With r2SCAN+rVV10, we obtain for a free-standing (101) slab of tetragonal (P42/nmc) HfO2 with 5 cation layers (planes indexed using lattice constants 3.6, 3.6, 5.2 Å, surface oxygen replaced by NH, 2 on each face of the 45 Å² cell) (remark: not checked against measurements; it may have no barrier to the lower form; sensitive to the arrangement of H; only metastable; the k-mesh can miss a band edge) an electron affinity (from the bulk band edge, mean of both faces) of 1.52 eV.

Calculations on a freestanding (001)-oriented monoclinic ZrO2 (P21/c) thin film with a thickness of 6 cation layers (27 Å² surface cell, 2 HF added to each of the top and bottom faces) with one-shot HSE06 on r2SCAN+rVV10 orbitals and geometries (remark: not checked against measurements; sensitive to the arrangement of H; the k-mesh can miss a band edge) yield an electron affinity (from the bulk band edge, mean of both faces) of 2.76 eV.

With HSE06 on r2SCAN+rVV10 geometries, we obtain for a free-standing (001) slab of tetragonal (P42/nmc) Hf0.5Zr0.5O2 with 6 cation layers (indices based on a 3.6 × 3.6 × 5.2 Å unit cell, alternating Hf/Zr layers, 1 NH substituted for O per 26 Å² on each side) (remark: not checked against measurements; sensitive to the arrangement of H; the k-mesh can miss a band edge) an electron affinity (from the bulk band edge, mean of both faces) of 2.00 eV.